Computed values

Q: What does ωB97M-V//r2SCAN+rVV10 give for the reaction Ru(cymene)(chd·H)* + H2 → RuH(cymene)* + chd·H2 on amorphous HfO2 with 6.7 OH·nm⁻² following the surface reaction O-H* + Ru(cymene)(chd) → O-Ru(cymene)(chd·H)* (1.19 nm² cell) (remark: not checked against measurements; one patch of a glass that a learned potential made)?
A: The reaction energy from the separated reactants to the adsorbed products is 1.20 eV, the reaction energy from the separated reactants to the separated products is 1.57 eV and the energy required to desorb the gaseous product is 0.37 eV.